First-principles data

LDA predicts that nickel replacing mercury in cubic mercuric telluride [F$\bar{4}$3m] (1 out of 16) (remark: doubtful: the moment doesn't fit the electron count, so bands are partly filled on this k-mesh) has a total spin magnetic moment of the cell of 0.963 μB and a largest local magnetic moment (spin contribution) of 0.570 μB.

r²SCAN predicts that a neutral chromium vacancy in rhombohedral CsCrTe$_2$ [R3m] (28-atom simulation cell) has a total spin magnetic moment of the cell of 15 μB and a largest local magnetic moment (spin contribution) of 3.327 μB.

r²SCAN gives N substituting for O (3-fold site) in Mg2WO5 [Cmcm] (1 in 30) a total spin magnetic moment of the cell of 1 μB and a largest local magnetic moment (spin contribution) of 0.627 μB.

r²SCAN predicts that bismuth replacing tellurium (site 2 of 7) in monoclinic Cd$_2$Hg$_2$Zn$_3$Te$_7$ [Cm] (1 out of 21) (remark: doubtful: the moment doesn't fit the electron count, so bands are partly filled on this k-mesh) has a total spin magnetic moment of the cell of 0.550 μB and a largest local magnetic moment (spin contribution) of 0.111 μB.

PBEsol predicts that B substituting for Si in Zn2SiO5 [Imm2] (1 in 4) (remark: doubtful) has a total spin magnetic moment of the cell of 0.022 μB and a largest local magnetic moment (spin contribution) of 0.155 μB.

r²SCAN+D3(BJ)-ATM gives a neutral phosphorus vacancy (next to 3 Al and 1 In) in rhombohedral InAlPSb [R3m] (32-atom simulation cell) (remark: doubtful: the moment doesn't fit the electron count, so bands are partly filled on this k-mesh) a total spin magnetic moment of the cell of 0.636 μB and a largest local magnetic moment (spin contribution) of 0.095 μB.

optB88-vdW gives mercury replacing indium in monoclinic Sc$_2$InN$_3$ [P2/m] (1 out of 4) a total spin magnetic moment of the cell of 0.969 μB and a largest local magnetic moment (spin contribution) of 0.130 μB.

LDA gives zinc replacing indium (site 2 of 2) in rhombohedral RbScIn$_2$Cl$_6$ [R3] (1 out of 6) (remark: doubtful: the moment doesn't fit the electron count, so bands are partly filled on this k-mesh) a total spin magnetic moment of the cell of 0.778 μB and a largest local magnetic moment (spin contribution) of 0.237 μB.

optB88-vdW predicts that silver replacing zinc in tetragonal LiZn$_2$GaO$_4$ [I$\bar{4}$2m] (1 out of 8) has a total spin magnetic moment of the cell of 1 μB and a largest local magnetic moment (spin contribution) of 0.311 μB.

r²SCAN+rVV10 gives Si substituting for P in Na2ThP2 [P-3m1] (1 in 18) a total spin magnetic moment of the cell of 1 μB and a largest local magnetic moment (spin contribution) of 0.359 μB.

LDA predicts that a neutral As-site vacancy (V_As) (site 3 of 6) in Al4As6GaIn [No. 156] (simulation box of 48 atoms) (remark: doubtful: the moment doesn't fit the electron count, so bands are partly filled on this k-mesh) has a total spin magnetic moment of the cell of 0.556 μB and a largest local magnetic moment (spin contribution) of 0.034 μB.

HSE06 gives zinc replacing copper (site 2 of 2) in triclinic Cu$_4$NiSi$_2$S$_7$ [P1] (1 out of 8) a total spin magnetic moment of the cell of 3 μB and a largest local magnetic moment (spin contribution) of 1.459 μB.

r²SCAN gives tantalum replacing hafnium in orthorhombic Zn$_2$HfO$_4$ [Pbam] (1 out of 4) a total spin magnetic moment of the cell of 0.936 μB and a largest local magnetic moment (spin contribution) of 0.656 μB.

HLE17 gives a neutral H vacancy (site 4 of 4) in H4MnPO5F [P-1] (24-atom cell) a total spin magnetic moment of the cell of 9 μB and a largest local magnetic moment (spin contribution) of 4.685 μB.

TASK predicts that a neutral magnesium vacancy in orthorhombic Mg$_2$Zn$_5$Te$_7$ [Imm2] (28-atom simulation cell) (remark: doubtful) has a total spin magnetic moment of the cell of 0.043 μB.

r²SCAN+rVV10 gives antimony replacing selenium in rhombohedral Ag$_3$NO$_3$Se [R3c] (1 out of 4) a total spin magnetic moment of the cell of 0.999 μB and a largest local magnetic moment (spin contribution) of 0.098 μB.

PBEsol gives manganese replacing nickel (site 1 of 2) in α-nickel molybdate [C2/m] (1 out of 4) (remark: doubtful: the moment doesn't fit the electron count, so bands are partly filled on this k-mesh) a total spin magnetic moment of the cell of 10.77 μB and a largest local magnetic moment (spin contribution) of 4.053 μB.

r²SCAN+D3(BJ)-ATM gives Cl incorporated on the S sublattice (Cl_S) in AgGeInS4 [No. 82] (sublattice concentration 1/20) a total spin magnetic moment of the cell of 1 μB and a largest local magnetic moment (spin contribution) of 0.233 μB.

r²SCAN gives a neutral fluorine interstitial defect in rhombohedral KBa$_2$O$_6$I [R$\bar{3}$] (30-atom simulation cell) a total spin magnetic moment of the cell of 1 μB and a largest local magnetic moment (spin contribution) of 0.517 μB.

vdW-DF-cx predicts that rubidium replacing barium in cubic Ba$_2$LaFeO$_6$ [Fm$\bar{3}$m] (1 out of 8) (remark: not the ground state) has a total spin magnetic moment of the cell of 13 μB and a largest local magnetic moment (spin contribution) of 2.318 μB.

LDA predicts that a neutral native barium interstitial in cubic CsBaIrH$_6$ [F$\bar{4}$3m] (72-atom simulation cell) (remark: doubtful: the moment doesn't fit the electron count, so bands are partly filled on this k-mesh) has a total spin magnetic moment of the cell of 0.859 μB and a largest local magnetic moment (spin contribution) of 0.037 μB.

PBEsol predicts that a neutral oxygen vacancy (site 2 of 3) in monoclinic CaMoSiO$_5$ [C2/c] (32-atom simulation cell) (remark: doubtful: the moment doesn't fit the electron count, so bands are partly filled on this k-mesh) has a total spin magnetic moment of the cell of 7.333 μB and a largest local magnetic moment (spin contribution) of 1.076 μB.

rVV10 gives Sb substituting for S (next to 1 Pt and 2 Zr) in ZrPt2S2Se4 [Cm] (8.33% Sb) (remark: doubtful) a total spin magnetic moment of the cell of 0.249 μB and a largest local magnetic moment (spin contribution) of 0.055 μB.

optB86b-vdW predicts that a neutral Al interstitial in CaAl2Se4 [Cccm] (28-atom cell) (remark: doubtful) has a total spin magnetic moment of the cell of 0.499 μB and a largest local magnetic moment (spin contribution) of 0.061 μB.

LDA gives arsenic replacing tellurium in cubic Cs$_6$OTe$_2$ [Fm$\bar{3}$m] (doped with 25% arsenic) a total spin magnetic moment of the cell of 1 μB.

PBEsol predicts that iron replacing manganese in tetragonal SrMnP [P4/nmm] (1 out of 8) (remark: doubtful) has a total spin magnetic moment of the cell of 10.46 μB.

r²SCAN gives palladium replacing cobalt in orthorhombic Rb$_2$RhCo$_2$S$_4$ [Fmmm] (1 out of 8) a total spin magnetic moment of the cell of 11 μB and a largest local magnetic moment (spin contribution) of 1.231 μB.

HISS gives a neutral Mn interstitial in VMn2Se3 [Pm] (24-atom cell) (remark: doubtful) a total spin magnetic moment of the cell of 5 μB.

SOGGA gives silver replacing magnesium in rhombohedral K$_2$MgC$_2$O$_6$ [R$\bar{3}$m] (1 out of 4) (remark: doubtful: the moment doesn't fit the electron count, so bands are partly filled on this k-mesh) a total spin magnetic moment of the cell of 0.775 μB and a largest local magnetic moment (spin contribution) of 0.275 μB.

TASK predicts that a neutral aluminum-on-phosphorus antisite in monoclinic ordered AlP$_{0.25}$As$_{0.75}$ [Pm] (32-atom simulation cell) has a total spin magnetic moment of the cell of 1.986 μB and a largest local magnetic moment (spin contribution) of 0.209 μB.

BLYP gives a neutral antimony vacancy (site 4 of 5) in triclinic Al$_7$As$_2$Sb$_5$ [P1] (42-atom simulation cell) (remark: doubtful) a total spin magnetic moment of the cell of 0.044 μB and a largest local magnetic moment (spin contribution) of 0.002 μB.

BEEF-vdW gives a neutral C-on-N antisite in CsNiC2N2Br [I4/mmm] (28-atom cell) a total spin magnetic moment of the cell of 3.001 μB and a largest local magnetic moment (spin contribution) of 1.479 μB.